| Formula | System | Method | Remark | net charge on the attacked La by Bader partitioning [e] | Partial charge (Bader) on the leaving O [e] | Bader charge on the N atom of the molecule [e] | Bader charge on the transferred H atom [e] |
|---|---|---|---|---|---|---|---|
| non-crystalline LaAlO3 | reaction La-O + NH3 → La-NH2 + H-O of one molecule with one La-O bond, at one 2.79 Å bond picked for a low transition state, with the attacked La bonded to 6 O, and the leaving O to 4 La at angles of 87°, 127° and 130° to the bond, in the product | r2SCAN+rVV10 | a learned potential made the glass; other bonds change too; the attacked bond doesn't fully break | 2.12 | -1.39 | -1.60 | 0.62 |